{"formula": "β-Si3N4", "case": "Pt in an interstitial position, neutral defects, 1 × 10²⁰ cm⁻³, directionally averaged", "xc": "PBEsol (partly with r2SCAN force constants) + T-matrix and Boltzmann transport", "remark": "the same calculation in r2SCAN missed its lab check; may not be converged in the phonon mesh; the change in the bonds probably reaches beyond the atoms calculated; this method makes the pure crystal's conductivity far too high", "κ_lat at 300 K with defect-induced IFC changes alone (defect mass set to zero) [W/mK]": 103}
{"formula": "amorphous 2:3:1 indium-gallium-zinc oxide", "case": "In atom (bonded to 6 O; 3.12 Å from the defect) at an O vacancy holding two H (charge 0; as two H on metals; the missing O was bonded to 1 In and 2 Ga; nearest metals In at 1.9 Å, Ga at 2.0 Å, Ga at 2.5 Å, Ga at 3.2 Å and Ga at 3.6 Å)", "xc": "r2SCAN", "remark": "such values missed their lab check, which had only other elements; a learned potential made the glass; includes a lasting rearrangement of the glass", "¹¹⁵In NMR quadrupolar coupling parameter C_Q [MHz]": -69, "asymmetry parameter of the nuclear quadrupole interaction": 0.81}
{"formula": "the reaction Co(CO)3(NO)* → Co(CO)2(NO)* + CO* on Si-terminated CoSi2(111) precovered with 5.4 Co per nm²", "case": "1.12 nm² cell", "xc": "optB88-vdW//rev-vdW-DF2", "remark": "the same calculation in rev-vdW-DF2 missed its lab check on clean surfaces' barriers; no saddle was found on the path; it binds differently on the clean surface; the clean surface's value is doubtful", "highest energy along the proposed pathway minus the clean-surface value, both relative to the gas phase [eV]": -2.89}
{"formula": "Aurivillius-phase SrBi2Ta2O9", "sg": "Cmc21", "case": "Ir on Ta's site, with the pure elements as reservoirs", "xc": "r2SCAN with HSE06 band edges", "remark": "not checked against measurements", "E_form (E_F at midgap) [eV]": 8.69, "defect charge state q (E_F at midgap) [e]": 0.00}
{"formula": "the transition state of the gas-phase ligand exchange PtF6 + In(CH3)3 → Pt(CH3)F5 + In(CH3)2F", "case": "triplet path, step 2 of 2", "xc": "ωB97X-D3(BJ)", "scissile Pt–F bond distance [Å]": 2.34, "Pt-F MBO (bond broken on reaction)": 0.19, "scissile In–C bond distance [Å]": 4.63, "In-C MBO (bond broken on reaction)": 0.00, "Pt–C distance (bond formed in the reaction) [Å]": 2.93, "Pt-C Mayer bond order (bond formed by the reaction)": 0.27}
{"formula": "orthorhombic Mo2C", "sg": "Pbcn", "case": "ζ-Fe2N-type, a shortest and b longest, slip plane (010), shear direction [001], other stresses zero", "xc": "r2SCAN", "remark": "past the first instability in r2SCAN", "strain normal to the shear plane at 21% shear strain [%]": -0.1, "strain normal to the shear plane at 21.9% shear strain [%]": -0.3}
{"formula": "transition state for the gas-phase abstraction reaction RhH(CO)4 + O → Rh(CO)4 + OH", "case": "triplet pathway", "xc": "ωB97X-D3(BJ)", "interatomic distance R(Rh-H) of the cleaving bond [Å]": 1.59, "Mayer bond order of the breaking Rh–H bond": 0.72, "forming O–H bond length [Å]": 1.95, "MBO(O···H) for the bond being formed": 0.07}
{"formula": "SiH3N(C(CH3)(NCH(CH3)2))(CH(CH3)2)* → iPr-amd* + SiH3* on the Ni/Si-terminated NiSi(111) surface", "case": "iPr-amd: N,N'-diisopropylacetamidinate", "xc": "harmonic transition-state theory on optB88-vdW//rev-vdW-DF2", "remark": "the same calculation in rev-vdW-DF2 missed its lab check on barriers; a lower, chelated state may have been missed", "log10 k_f(200 °C) in s⁻¹": 4.7, "log10 k_f(300 °C) in s⁻¹": 6.1, "log10 k_f(400 °C) in s⁻¹": 7.0}
{"formula": "MgO/ZnO superlattice (rock salt, (111) orientation)", "case": "P-3m1 structure, 2/1 cation layers per period, no external stress, a ≤ b ≤ c in pseudocubic notation", "xc": "PBEsol on r2SCAN+rVV10 geometries", "remark": "not checked against measurements", "average a-axis dynamical effective charge of magnesium [e]": 2.06, "average Z*_bb(Mg) [e]": 2.06, "site-averaged BEC of Mg along c [e]": 2.06, "average a-axis dynamical effective charge of zinc [e]": 2.16, "average Z*_bb(Zn) [e]": 2.16, "site-averaged BEC of Zn along c [e]": 2.16}
{"formula": "aqueous cleavage of the Si-N bond of Si(OSi(OH)3)(OH)2-NHSiH3 (a cluster model of nitride with silica on it) by HF with H3PO4", "case": "3 extra explicit H2O, [preassociated etchant] = 1 M, associative mechanism", "xc": "ωB97M-V/SMD//B3LYP-D4", "remark": "this method missed its lab check; the change with temperature is unreliable; ωB97M-V's Si-N barriers are far below those from measured etch rates", "effective activation Gibbs energy at 80 °C (maximum rise above the lowest preceding minimum, reactants included) [kJ/mol]": 37.2, "log10 of the Eyring rate constant per bond (s⁻¹) at 80 °C and 1 M preassociated etchant": 7.4, "effective activation Gibbs energy at 160 °C (maximum rise above the lowest preceding minimum, reactants included) [kJ/mol]": 56.6, "log10 of the Eyring rate constant per bond (s⁻¹) at 160 °C and 1 M preassociated etchant": 6.1}
{"formula": "H-covered Si(100)-(2×1) at 1 ML (one H per dimer atom)", "case": "reaction Si-H* + CoCp2 → Si-C5H5* + CoH(C5H5) (ligand's swap with surface hydrogen), surface cell area 1.18 nm²", "xc": "HSE06-D3(BJ)//r2SCAN+rVV10", "remark": "not checked against measurements; a spin crossing wasn't calculated; its electronic state is in doubt", "activation barrier, largest rise from a minimum to a saddle [eV]": 1.35, "TS energy vs. separated reactants [eV]": 0.75, "E_rev‡, largest minimum-to-saddle rise [eV]": 0.25}
{"formula": "bare Al(111)", "case": "ordered monolayer of the thiol C11H24S (R-SH → RS* + ½ H2, R = undecyl), 4.84 molecules per nm², 1 per cell", "xc": "r2SCAN+rVV10 on rev-vdW-DF2 geometries", "remark": "this kind of calculation missed its lab check; such changes were mostly too negative; a thicker slab binds a little more weakly", "change in work function after coating (Δφ) [eV]": -1.01}
{"formula": "gallium zinc oxide (amorphous, 5 Ga per 1 Zn)", "case": "O atom (bonded to 2 Ga and 2 Zn; 2.93 Å from the defect) at an O vacancy holding two H (charge +2; as one H on metal and a hydroxyl; the missing O was bonded to 3 Ga; nearest metals Ga at 1.8 Å, Ga at 1.8 Å, Ga at 2.5 Å, Ga at 3.3 Å and Ga at 3.4 Å)", "xc": "HSE06 on r2SCAN geometries", "remark": "such values missed their lab check; a learned potential made the glass", "nuclear quadrupole coupling constant C_Q of ¹⁷O [MHz]": 3.98}
{"formula": "tetragonal ordered Mg0.5Zn0.5Se", "sg": "P-4m2", "case": "Al in an interstitial position, ordered alloy", "xc": "HSE06", "shortest Al–Se bond length, q = +3 [Å]": 2.38, "shortest Al–Se bond length, q = +1 [Å]": 2.55, "shortest Al–Zn bond length, q = 0 [Å]": 2.39, "shortest Al–Se bond length, q = -1 [Å]": 2.45}
{"formula": "wurtzite AlN", "sg": "P63mc", "case": "interstitial N next to interstitial N, charge 0, C1 symmetry", "xc": "r2SCAN", "shortest N–N bond length at the defect [Å]": 1.252, "net spin magnetic moment [μ_B]": 0}
{"formula": "zinc-blende Si0.5Ge0.5", "case": "Mn incorporated on the Si sublattice, an ordered alloy, charge 0, spin 3/2, about C3v symmetry, nucleus: Ge with 3 Si at 2.37 to 2.40 Å and 1 Mn at 2.51 Å, 2.51 Å from the atom with the most spin, mean of 3 alike", "xc": "r2SCAN on HSE06 geometries", "remark": "may be spin-contaminated; sensitive to the k-mesh", "spin density integrated over the atom's Voronoi cell [electrons]": -0.161}
{"formula": "monoclinic AlCu", "sg": "C2/m", "case": "F–vacancy complex (F_{i}–Vac_{Cu}), vacant Cu 4i site, closest neighbor Al (2.49 Å), cell angle β = 125°", "xc": "PBEsol", "remark": "not checked against measurements; a lower pair with a displaced host atom isn't counted", "E_f − E_f,min for F sites, Cu-rich limit bounded by zero native defect formation energy [eV]": 0.12, "E_f − E_f,min for F sites, Al-rich limit bounded by zero native defect formation energy [eV]": 0.12, "ΔE_f relative to the most stable F site (midpoint chemical potentials) [eV]": 0.12}
{"formula": "amorphous In-Ga oxide (In:Ga = 1:1)", "case": "O atom (bonded to 2 In and 1 Ga; 2.59 Å from the defect) at an O vacancy holding one H (charge +1; as H on metal; the missing O was bonded to 1 In and 2 Ga; nearest metals Ga at 1.6 Å, In at 2.2 Å, Ga at 2.8 Å, In at 3.4 Å and Ga at 3.6 Å)", "xc": "r2SCAN", "remark": "such values missed their lab check; a learned potential made the glass; includes a lasting rearrangement of the glass", "nuclear quadrupole coupling constant C_Q of ¹⁷O [MHz]": 3.98, "asymmetry parameter of the nuclear quadrupole interaction": 0.70}
{"formula": "amorphous In-Ga-Zn oxide (In:Ga:Zn = 1:4:1)", "case": "Zn atom (bonded to 4 O; 2.87 Å from the defect) at an O vacancy (charge +2; the missing O was bonded to 2 Ga and 2 Zn; nearest metals Ga at 2.0 Å, Zn at 2.4 Å, Ga at 2.8 Å, Zn at 2.9 Å and Zn at 3.3 Å)", "xc": "LAK on r2SCAN geometries", "remark": "such values missed their lab check; a learned potential made the glass", "⁶⁷Zn NQCC (C_Q) [MHz]": 20.4}
{"formula": "intact Si–Si bond near the interface between SiO2 and relaxed Si0.5Ge0.5(001)", "case": "0.7 Å into the Si0.5Ge0.5 from interface 2, total charge 0, reaction: Si-Si + HF → Si-F + H-Si", "xc": "r2SCAN", "remark": "one path at one site in one model; only H's modes are counted; not checked against measurements", "ZPE correction to the forward barrier (H) [eV]": -0.167, "change in forward barrier height due to zero-point energy, deuterated [eV]": -0.118, "ΔZPE‡_rev (H) [eV]": -0.090, "zero-point energy correction to the reverse barrier for deuterium [eV]": -0.063, "zero-point vibrational energy (ZPVE) correction to the energy of reaction, with H [eV]": -0.077, "reaction ZPE change, products minus reactants, with D [eV]": -0.054}
{"formula": "(O2)_i in amorphous In–Ga–Zn–O (In:Ga:Zn = 2:1:2)", "case": "void-adjacent site average", "xc": "HISS", "remark": "a learned potential made the glass; not checked against measurements, and a related check on crystals missed", "double acceptor level (2-/-) below E_c [eV]": 0.82}
{"formula": "amorphous In-Ga-Zn oxide (In:Ga:Zn = 10:1:1)", "case": "O atom (bonded to 3 In and 1 Zn; 3.37 Å from the defect) at an O vacancy holding one H (charge +1; as H on metal; the missing O was bonded to 4 In; nearest metals In at 2.0 Å, In at 2.5 Å, In at 2.6 Å, In at 3.4 Å and In at 4.2 Å)", "xc": "r2SCAN", "remark": "such values missed their lab check; a learned potential made the glass", "nuclear quadrupole coupling constant C_Q of ¹⁷O [MHz]": 4.85, "asymmetry parameter of the nuclear quadrupole interaction": 0.26}
{"formula": "one Ti atom on free-standing pristine monolayer 1H-MoS2, at 6% biaxial tension", "xc": "RPBE on r2SCAN+rVV10 geometries", "remark": "not checked against measurements; may not be converged; a trap on the path costs more to leave; the highest hop lies on one face, not in the crossing", "activation energy for penetration of the sheet from the site where it lands [eV]": 0.05}
{"formula": "homogeneous gas reaction in which Rh(CH2CHCH2)(CO)2 and GeH4 swap ligands to yield RhH(CO)2 and GeH3CH2CHCH2", "xc": "CCSD(T)//ωB97X-D3(BJ)", "remark": "not checked against measurements", "ΔH_rxn at 298 K [kJ/mol]": 132.9}